DFT results

Q: What does GGA-PBEsol give for Ru<sub>2</sub>RhCo<sub>3</sub> in P3m1?
A: The elastic constant C13 is 151.8 GPa, the elastic constant C33 is 492.9 GPa, the elastic constant C44 is 115.8 GPa, the largest spin moment on one atom is 1.702 μB, the Poisson's ratio (Hill average) is 0.278 and the longitudinal speed of sound in a polycrystal is 6.458 km/s.

Q: What does r²SCAN give for TiMn<sub>2</sub>Ga<sub>5</sub> in I4/mmm?
A: The elastic constant C13 is 51.57 GPa, the elastic constant C33 is 189.2 GPa, the elastic constant C44 is 73.37 GPa, the largest spin moment on one atom is 3.203 μB, the Poisson's ratio (Hill average) is 0.200 and the longitudinal speed of sound in a polycrystal is 5.180 km/s.

Q: What does GGA-PBEsol give for Ba3IrO7 in P4/mbm?
A: The elastic constant C13 is 68.00 GPa, the elastic constant C33 is 161.4 GPa, the elastic constant C44 is 52.71 GPa, the largest spin moment on one atom is 0.411 μB and the Poisson's ratio (Hill average) is 0.335.

Task: estimate the GGA-PBEsol result for CaCu2Si in R-3m.
Answer: elastic constant C13 24.10 GPa, elastic constant C33 99.08 GPa, elastic constant C44 18.40 GPa, Poisson's ratio (Hill average) 0.272, longitudinal speed of sound in a polycrystal 5.219 km/s and transverse speed of sound in a polycrystal 2.919 km/s